Calculated properties

Task: estimate the r2SCAN+rVV10 result for the etch step (*Si)2SiCl2 → the surface without it + SiCl2(g) (SiCl2 leaving; once the site has reacted with 1 Cl2) on Si(111):Cl with one Cl per top Si (surface area of 1.15 nm² per cell) (remark: not checked against measurements; an adsorbed atom starts beneath the surface; includes the strain of a crowded layer; other bonds change too).
Answer: reaction energy with the products still adsorbed 0.35 eV

Task: estimate the r2SCAN+rVV10//rev-vdW-DF2 result for the reaction CH3OH* → CH3O* + H* on Ru(0001) precovered with 3.1 Me-amd per nm² (1.59 nm² cell, Me-amd: N,N'-dimethylacetamidinate) (remark: not checked against measurements).
Answer: ΔrE for separately adsorbed species -0.67 eV

Q: What does rev-vdW-DF2 give for CH3OH* decomposition to CH2OH* and H* on the (111) face of rhodium carrying 1.3 acetylacetonate groups per square nanometer (1.57 nm² cell, acac: acetylacetonate) (remark: not checked against measurements)?
A: The ΔrE for separately adsorbed species is 0.03 eV.

Q: What does HSE06-D3(BJ)//r2SCAN+rVV10 with a ωB97M-V cluster correction give for the reaction Br* + H* → HBr(g) (recombinative desorption) at the two atoms of one dimer (Ge-Br and Ge-H) on otherwise Cl-terminated Ge(001)-(2×1) (A = 2.56 nm² per surface cell) (remark: not checked against measurements)?
A: The energy of reaction to the separated products is 2.19 eV, the ΔEr to the adsorbed product state, prior to desorption is 1.53 eV and the energy of desorption of the gaseous product is 0.65 eV.

Task: estimate the r2SCAN+rVV10//rev-vdW-DF2 result for the reaction SiCH3* → CH3* + Si* on Al/Cu-terminated θ-CuAl2(101) (remark: not checked against measurements).
Answer: ΔrE for separately adsorbed species -0.06 eV

Task: estimate the r2SCAN+rVV10//rev-vdW-DF2 result for the reaction Ni(CH3CH(CH2)CH3)Cl* → NiCl* + CH3CH(CH2)CH3* on Al-terminated NiAl(100) (remark: this method puts whole depositions too far uphill).
Answer: ΔrE for separately adsorbed species -0.11 eV

Task: estimate the rev-vdW-DF2//r2SCAN+rVV10 result for the etch step *SnBr2 + HBr(g) → *SnBr2-Br + H (on 1 O) (HBr splitting its H-Br bond; once the site has reacted with 2 HBr) on pristine rutile SnO2(110) (simulation cell of 1.29 nm²) (remark: not checked against measurements; a surface atom is also pulled from its site; other bonds change too; sensitive to the slab's thickness; the product isn't quite the equation's).
Answer: E(product) − E(separated reactants) -2.39 eV

Q: What does r2SCAN+rVV10//rev-vdW-DF2 give for Al(CH3CH(CH2)CH3)2* + CuI* → Al(CH3CH(CH2)CH3)2I* + Cu* over the η2-CuAl(001) surface terminated by Al and Cu (cell axes b < c < a) (remark: this method puts whole depositions too far uphill)?
A: The ΔrE for separately adsorbed species is 0.41 eV.

Q: What does optB88-vdW//rev-vdW-DF2 give for the elementary step Si3H8* → SiH3SiH2SiH2* + H* on the F-precovered (5.1 per nm²) Si-terminated IrSi(011) surface, axes b < a < c (in-plane cell area 1.57 nm²) (remark: not checked against measurements; an adsorbed state may be short-lived; it may split as it lands)?
A: The ΔrE for separately adsorbed species is -1.14 eV.

Task: estimate the r2SCAN+rVV10//rev-vdW-DF2 result for the surface step Pt(CH2CHCH2)* + H* → Pt* + CH3CHCH2* on the Pt(111) surface (remark: this method puts whole depositions too far uphill).
Answer: ΔrE for separately adsorbed species 0.57 eV

Task: estimate the r2SCAN+rVV10 result for the reaction O-W(NtBu)2(NMe2)* + NH3 → O-W(NtBu)(NH2)(NHtBu)(NMe2)* (addition across a double bond; following O-H* + W(NtBu)2(NMe2)2 → O-W(NtBu)2(NMe2)* + HNMe2; the grafted W is bonded to one O of the surface) on α-cristobalite SiO2(101) slab with 4.9 single Si–OH groups per square nanometer of surface (in-plane supercell area of 1.63 nm²) (remark: not checked against measurements).
Answer: energy of reaction from isolated reactants to product 0.13 eV and reaction energy from separated reactants to product at the most stable site found -0.32 eV

Task: estimate the HSE06-D3(BJ)//r2SCAN+rVV10 result for the reaction OH* + EtOH → OEt* + H2O (surface group's replacement) on hexagonal wurtzite ZnO(0001) surface hydroxylated with 5.6 bridge-bonded OH per nm² (A = 1.08 nm² per surface cell) (remark: not checked against measurements; the polar slab has an unscreened field).
Answer: reaction energy from separated reactants to separated products, best site found -0.23 eV